Simulation summary

compound  symmetry  theory  theoretical band gap including spin-orbit coupling [eV]
Zr5CrSb2  I4/mcm  r2SCAN  0.00
Sr2YRh4Sn3  P-4m2  r2SCAN  0.00